cubic Cr1 Fe1 Ge1 Mn1 [F-43m, no. 216] | r²SCAN | average partial charge on chromium by Bader partitioning: 0.47 e | average partial charge on manganese by Bader partitioning: 0.33 e | average partial charge on iron by Bader partitioning: -0.19 e | average partial charge on germanium by Bader partitioning: -0.62 e